Computed values

Q: What does r2SCAN+rVV10 give for the reaction O-AlMeCl* + NH2 → O-AlCl(CH2)* + NH3 (hydrogen abstraction by a radical; following O-H* + AlMe2Cl → O-AlMeCl* + CH4; the grafted Al is bonded to one O and one OH of the surface) on (101) surface of α-cristobalite SiO2 with 4.9 Q³ silanols per nm² (1.63 nm² cell)?
A: The highest occupied level of the slab relative to the vacuum level after the reaction and removal of any gaseous product is -6.11 eV, the E_LUMO of the reacted slab vs. vacuum (any gas-phase product removed) is -2.96 eV and the change in slab dipole per cell along the outward normal from before to after the step, once any volatile product has left is 0.02 e Å.